Computed values

Q: What does transition-state theory on r2SCAN+rVV10 give for HfCl4 adsorbed on a full inhibitor layer of 1,2,4-triazole (bound by triazole + NH2* → C2H2N3* + NH3; 3.4 per nm²) on amorphous Si3N4 with 4.3 NH2 and 4.3 NH per nm² (1.16 nm² cell, gas at 10 Pa) (remark: not checked against measurements; one patch of a glass that a learned potential made; the slab has a lower form; with estimated vibrations)?
A: The log10 θeq of the intact molecule at 250 °C, neglecting reactions is 0.0.

Task: estimate the r2SCAN+rVV10 result for a single Ni adatom on Ta(110) (unreacted with the surface) (remark: this method missed its lab check).
Answer: −E_ads, relative to the free atom (positive for stable adsorption) 4.96 eV

Task: estimate the HSE06 ΔSCF on r2SCAN geometries result for the nearest metal to an H on metal at an O vacancy holding one H (charge -1; with two electrons trapped on metals) in amorphous InGaZnO_x (In/Ga/Zn molar ratio 4/2/3) (remark: not checked against measurements; a learned potential made the glass; most sites may ionize in a larger cell; most sites are probably less stable than at charge +1).
Answer: 1σ width of the Zn 2p core-level shift (CLS) distribution for the 5 sites where that species is Zn 0.23 eV

Q: What does RPBE at r2SCAN's lattice give for a nearest-neighbor C_i–B_C pair in 4H-SiC [P6_3mc, no. 186] (4H polytype, charge -1, Cs symmetry, local vibrational mode: the 3rd highest of 3 found about its light atoms, in a phonon gap) (remark: its lab check passed, but had no case like this)?
A: The harmonic wavenumber ν̃ is 640 cm^-1.

Task: estimate the ωB97M-V//PBE0-D3(BJ) result for the gas-phase reaction VFCl3 → VCl3 + F (remark: unsure, as CCSD(T) disagrees).
Answer: enthalpy of bond dissociation at 298 K 422.3 kJ/mol, ΔG_rxn at 298 K and 1 bar 383 kJ/mol, ΔG_rxn at 500 K and 1 bar 355 kJ/mol and ΔG_rxn at 700 K and 1 bar 328 kJ/mol

Q: What does optB88-vdW//rev-vdW-DF2 give for the reaction TaCp(CO)3* → TaCp(CO)2* + CO* on Al-terminated Al3Ta(110) (remark: the same calculation in rev-vdW-DF2 missed its lab check)?
A: The transition-state energy relative to the adsorbed reactant is 1.18 eV.

Q: What does r2SCAN+rVV10 give for the reaction GaH(g) + NH2* → NH(GaH2)* (insertion in a surface bond) at a surface Ga atom on H-passivated GaN(0001), except at the reaction site (H on three top atoms in four, a neighbouring Ga bears H, 1.05 nm² cell) (remark: not checked against measurements; the surface rearranged as it relaxed)?
A: The E_ads before reaction (negative = bound) is -3.13 eV and the overall reaction energy, from the separated reactants to the product is -2.27 eV.

Task: estimate the PBEsol (partly with r2SCAN force constants) + T-matrix and Boltzmann transport result for Sn_Zn in wurtzite ZnO [P6_3mc, no. 186] (charge +2, no free-carrier scattering, 1e20 defects/cm³) (remark: the same calculation in r2SCAN missed its lab check on dopants that give free carriers; the defect's scattering is probably a little low; the change in the bonds probably reaches beyond the atoms calculated; the longest shear waves are probably too slow).
Answer: mean phonon-defect scattering rate τ⁻¹ at a frequency of 0.5 THz 0.056 ns⁻¹ and mean phonon-defect scattering rate τ⁻¹ at a frequency of 1 THz 0.84 ns⁻¹

Task: estimate the a collision-limit estimate on CCSD(T)//PBE0-D3(BJ) result for the gas-phase reaction Ge(CF3)4 → Ge(CF3)3 + CF3 (remark: not checked against measurements).
Answer: log10 of an upper bound on the high-pressure rate constant in s⁻¹ at 200 °C -13.7, log10 of an upper bound on the high-pressure rate constant in s⁻¹ at 300 °C -7.7 and log10 of an upper bound on the high-pressure rate constant in s⁻¹ at 400 °C -3.5

Q: What does scalar-relativistic LDA give for a free pair of neutral magnesium and xenon atoms (lowest electronic state found, relative to the separate atoms) (remark: not checked against measurements)?
A: The interaction potential at an internuclear distance of 0.5 Å is 1225.6 eV, the interaction potential at an internuclear distance of 0.6 Å is 728.0 eV, the interaction potential at an internuclear distance of 0.7 Å is 450.9 eV, the interaction potential at an internuclear distance of 0.8 Å is 280.4 eV, the interaction potential at an internuclear distance of 0.9 Å is 179.1 eV and the interaction potential at an internuclear distance of 1 Å is 119.1 eV.

Task: estimate the DFT (r2SCAN) result for absorbed moisture (a single H2O, molecular or as two -OH groups) in amorphous indium-gallium-zinc oxide with a metal atom ratio of 1:3:2 (at a site beside a void where it rests at charge 0 as two hydroxyls, with O bonded to Ga at 1.81 Å, Zn at 1.97 Å, and O bonded to Ga at 1.91 Å, Ga at 2.05 Å, Zn at 2.24 Å, Fermi level at the conduction band minimum, against water vapour) (remark: a learned potential made the glass; not checked against measurements, and a related check on crystals missed; without dispersion; one site in one model).
Answer: formation energy of the defect in the 0 charge state -0.89 eV

Task: estimate the r2SCAN+rVV10 result for a top Al atom (originally bonded to 5 F) carrying 3 I (the surface has 3 F fewer) on 5-fold site of α-AlF3(01-12) (1.92 nm² cell) (remark: a state may be metastable).
Answer: Bader partial charge on the aluminum atom 2.38 e, total net charge on the ligands (Bader) -2.10 e, outward atomic displacement of Al 2.32 Å, length of the shortest bond between Al and a surface atom 1.79 Å and number of bonds still linking the Al atom to the surface 2

Q: What does DFT-PBEsol give for rutile TiO2 with 2 Y for Ti and 1 O vacancy in 8 formula units (lowest arrangement found, (101) film clamped to the lattice of MoO2, space group P1, the ideal rutile cell's axes, single domain at 0 K and fixed strain) (remark: the same calculation in r2SCAN+rVV10 missed its lab check; undoped rutile TiO2 comes out much too soft)?
A: The smallest principal component of the static permittivity tensor is 14.2, the intermediate principal static relative permittivity is 43.7 and the ε_static (largest eigenvalue) is 45.6.

Q: What does DFT (r2SCAN) give for interstitial C at the coincidence interface of Al3Sc(111) with Ti-terminated TiN(111) (one solute atom per 0.87 nm², matched at 1:4 surface cells, rotated by 0°, TiN strained by -3.4% and -3.4%) (remark: not checked against measurements; an idealized interface, with no sites tried inside the TiN)?
A: The segregation energy of the most favorable segregation site, with respect to an interstitial site in bulk Al3Sc (negative for binding) is -0.68 eV.

Task: estimate the hybrid DFT (HSE06) result for a nearest-neighbor V_Hf–Ti_Hf pair in monoclinic HfO2 (in the lowest form on its migration path) (remark: a rival form or path lies close; not checked against measurements).
Answer: ΔV_rel (q = -4, EF = EV) 6.1 Å³ and relaxation volume for q = -4, EF at the CBM 5.9 Å³

Q: What does r2SCAN with HSE06 band edges give for Sn_Ge in GeSi3 [P-4m2, no. 115] (an ordered alloy) (remark: this method missed its lab check)?
A: The stable dopant charge state q (the only one) is 0.00 e.

Q: What does PBEsol + transition-state theory with r2SCAN vibrations give for CoSi2 [Fm-3m, no. 225] (0.2 at.% excess Co) (remark: the same calculation in r2SCAN missed its lab check on diffusion in compounds; the vibrations may not be converged with the k-points; a lower path may exist)?
A: The lg(D/(cm²/s)) for net, non-tracer transport of entire formula units, T = 100 °C is -54.0, the lg(D/(cm²/s)) for net, non-tracer transport of entire formula units, T = 300 °C is -35.3 and the lg(D/(cm²/s)) for net, non-tracer transport of entire formula units, T = 400 °C is -30.2.

Q: What does B3LYP-D4/C-PCM give for the Zn(OH)(H2O)2-OZn(OH)(H2O)2 + H2PO4⁻ reaction in water (Zn-O cleavage, cluster model of In, Ga, Zn or Sn oxide, e.g. IGZO, ITO) (3 further explicit waters, etchant at 1 mol/L, a path on which the metal first binds the new group) (remark: this method missed its lab check; the metal has fewer neighbors than in many solids, so may react far more easily than its film; the metal may hold too few waters; ωB97M-V's barriers on metals are below measured ones; forms with a further bridge, which can be much lower, were left out)?
A: The Gibbs free energy increase at 25 °C between the two points that define the ωB97M-V barrier is 22.7 kJ/mol.

Q: What does ωB97M-V/C-PCM//B3LYP-D4 give for the aqueous cleavage of the Si-O bond of Si(OH)3-OH by water (helped by H3PO4) (3 further explicit waters, etchant at 1 mol/L, associative path) (remark: this method missed its lab check; the change with temperature is unreliable)?
A: The log10 k (Eyring, per bond, k in s⁻¹, 80 °C, 1 M etchant) is -2.9 and the log10 k (Eyring, per bond, k in s⁻¹, 160 °C, 1 M etchant) is -2.1.

Q: What does DFT (r2SCAN) give for β-Ga2O3 (C2/m) with Ta on 8.33% of the Ga sites (3.2×10²¹ cm⁻³) (periodic array of neutral dopants, site beside 6 O, at the undoped r2SCAN lattice, no spin-orbit coupling) (remark: not checked against measurements; one dopant per cell can't show mixed charge states; dopant states pin the Fermi level, so the carrier count is an estimate)?
A: The free-electron count per dopant is 0.67.

Q: What does r2SCAN-D4//ωB97X-D3(BJ) give for the gas-phase dissociative ionization e⁻ + Me2SO → CH3S(O)CH2⁺ (rearranged) + H + 2 e⁻ (parent molecule: dimethyl sulfoxide) (remark: not checked against measurements)?
A: The 0 K thermochemical threshold energy is 11.53 eV.

Task: estimate the hybrid DFT (HSE06) result for Al on Zr's site in Pb2ZrTiO6 [R3m] (remark: a further charge may be stable; not checked against measurements).
Answer: highest thermodynamically stable charge state 3 e and lower end of the stable charge-state range -1 e

Task: estimate the rev-vdW-DF2//r2SCAN+rVV10 result for H2O on clean anatase TiO2(101) (coverage 0.86 per nm², intact).
Answer: energy of adsorption, negative when adsorption is favorable -0.90 eV

Task: estimate the CCSD(T)//ωB97X-D3(BJ) result for the gas-phase oxidative addition Ir(CH2CHCH2)(CO)2 + HCl → IrH(CH2CHCH2)Cl(CO)2 (remark: the same calculation in ωB97M-V missed its lab check on activation energies; its basis overbinds saddles with such heavy atoms, so the barrier is probably too low).
Answer: enthalpy barrier at 298 K with respect to the free reactants on the singlet potential energy surface 36.7 kJ/mol